Calculated properties

The band of the O-H stretch of weakly hydrogen-bonded OH bonded to Ru and Si (one mode per cell) at the reacting site after the step O-H* + Ru(EtCp)(dmpd) → O-Ru(dmpd)* + EtCpH (dmpd = 2,4-dimethylpentadienyl) on SiO2(101) (α-cristobalite, 4.9 single silanols/nm²) (1.6 nm² per periodic cell) was studied in PBEsol (remark: not checked against measurements; the product may have lower forms), where its integrated IR absorption intensity per cell, polarised along the surface normal equals 6.3 km/mol.